Calculated properties

LDA run on rhombohedral BN, free-standing 2D crystal, thickness 1 layer finished: cleaving energy = 0.16 J m-2
rev-vdW-DF2 run on Hf2ZrSSe5 (Cm), sheet, 1 layer finished: cleaving energy = 0.31 J m-2